{"compound": "OH-terminated amorphous SiO₂ (4.1 OH nm⁻²)", "system": "reaction [C5H9O2]* + Mo(CO)6 → [C5H9O2]Mo(CO)5* + CO at a full inhibitor layer of pivalic acid (bound by tBuCOOH + OH* → C5H9O2* + H2O; 2.8 per nm²), less one molecule per cell,, slab cell with a surface area of 1.45 nm²", "method": "ωB97M-V//r2SCAN+rVV10", "remark": "not checked against measurements; an unconfirmed saddle; one patch of a glass that a learned potential made; the slab has a lower form", "transition-state level, with the zero of energy at the separated reactants [eV]": 0.58, "surface reaction barrier starting from the adsorbed state [eV]": 1.30}